DFT results

1. unpassivated silicon (100) in the p(2×2) tilted-dimer structure, Si atom (in C4H12NSi; bonded to 2 H and N, and to Si of the surface) of reacted SiH2(NEt2)2 (split into C4H12NSi (on Si) and C4H10N (on Si)), 0.42 nm⁻² coverage: r²SCAN ΔSCF on r²SCAN+rVV10 geometries (remark: its lab check passed, but had no case like this; other products may be lower) core-level Si 2p3/2 binding energy (from the vacuum level of the adsorbate-free surface, calibrated to one measured line) 106.16 eV, core-level Si 2p3/2 binding-energy shift (relative to the substrate's own line) 1.91 eV, initial-state part of the Si 2p3/2 shift (relative to the substrate's own line) 1.02 eV, final-state (screening) part of the Si 2p3/2 shift (relative to the substrate's own line) 0.89 eV